* N2OZr6 in Pnnm, No. 58, (012)-oriented surface: r2SCAN surface energy 2.2 J m⁻²
* As2BeSi in Pmc21, No. 26, (010)-oriented surface: r2SCAN surface energy 0.5 J m⁻²
* Ge7MgSn6Te14 in R3, No. 146, (10-11)-oriented surface: r²SCAN+rVV10 surface energy 0.4 J m⁻²
* S7Sc3Ta in R-3, No. 148, (11-20)-oriented surface: r2SCAN surface energy 0.5 J m⁻²
* GeNbRh in F-43m, No. 216, (100)-oriented surface: r2SCAN surface energy 2.5 J m⁻²
* As9CaCo5FeNa2Ti3W3 in P31m, No. 157, (0001)-oriented surface, ISPIN = 1: r2SCAN surface energy 0.9 J m⁻²
* SrIr2O6 in C2/m, (11-1) surface: r2SCAN surface energy 1.0 J m⁻²
* Fe2Rh in I4/mmm, No. 139, (211)-oriented surface: r2SCAN surface energy 2.6 J m⁻²
* WOF4 in I4/m, (100) surface: r²SCAN+U+rVV10 surface energy 0.1 J m⁻²
* Bi2Te8Y9 in R-3m, No. 166, (0001)-oriented surface: r²SCAN+rVV10 surface energy 0.1 J m⁻²
* HfN8Zr5 in R-3m, No. 166, (01-15)-oriented surface: r2SCAN surface energy 1.9 J m⁻²
* IPo5Te4 in C2/m, No. 12, (001)-oriented surface: r²SCAN+rVV10 surface energy 0.3 J m⁻²
* PbSiF6 in P2/c, (10-2) surface: r²SCAN+rVV10 surface energy 0.4 J m⁻²
* Al5SiZr2 in P21/m, No. 11, (121)-oriented surface: r2SCAN surface energy 1.5 J m⁻²
* TiFe5Si4 in R-3m, (11-20) surface, no spin: r2SCAN surface energy 2.4 J m⁻²
* MoW5 in Cmmm, No. 65, (110)-oriented surface: r²SCAN+rVV10 surface energy 4.2 J m⁻²
* AlAs in P42/mnm, No. 136, (110)-oriented surface: r²SCAN+rVV10 surface energy 0.9 J m⁻²
* SrLa2O4 in Fd-3m, (211) surface: r2SCAN (remark: may be polar) surface energy 1.0 J m⁻²
* Cs4S2SeTe3 in P1, No. 1, (100)-oriented surface: r²SCAN+rVV10 surface energy 0.2 J m⁻²
* Hg4SSe3 in Pmn21, No. 31, (100)-oriented surface: r²SCAN+rVV10 (remark: perhaps lowered by a distortion) surface energy 0.3 J m⁻²
* spinel CdIn2Se4 in Fd-3m, No. 227, (311)-oriented surface: r²SCAN+rVV10 surface energy 0.6 J m⁻²
* MoNTa in P4/nmm, No. 129, (001)-oriented surface: r2SCAN surface energy 1.4 J m⁻²
* Pd3Zn2 in Cmmm, No. 65, (010)-oriented surface: r2SCAN surface energy 1.5 J m⁻²
* O9Ta2Ti2 in C2/m, No. 12, (10-1)-oriented surface: r2SCAN surface energy 0.8 J m⁻²